crystal & symmetry & theory & T$_c$ (isotropic Migdal–Eliashberg) [K] \\
\hline
trigonal AuPdSb$_2$ & P-3m1 & isotropic Eliashberg theory in PBEsol & 0.8 \\
HfZr2N3 & R-3m & isotropic Eliashberg theory in PBEsol & 3.1 \\